Task: estimate the r²SCAN result for NiYGe (P63/mmc, no. 194).
Answer: bulk modulus 102 GPa

Q: What does r²SCAN give for zinc hydride (I-42d, no. 122)?
A: The bulk modulus is 14 GPa.

Task: estimate the r²SCAN result for Pa3LaN4 (Cmmm, no. 65).
Answer: bulk modulus 200 GPa

Task: estimate the r²SCAN+rVV10 result for Bi2La4O (I4/mmm, no. 139).
Answer: bulk modulus 65 GPa

Q: What does r²SCAN+rVV10 give for Pa3TlO8 (P63/mmc, no. 194)?
A: The bulk modulus is 119 GPa.

Q: What does r²SCAN give for Ta2CoNiGe2 (Pmn21)?
A: The bulk modulus is 216 GPa.

Task: estimate the r²SCAN result for SnGaNi (R-3m, no. 166).
Answer: bulk modulus 106 GPa

Task: estimate the r²SCAN+rVV10 result for Pd9Hf3K2As3P4 (P21/m, no. 11).
Answer: bulk modulus 118 GPa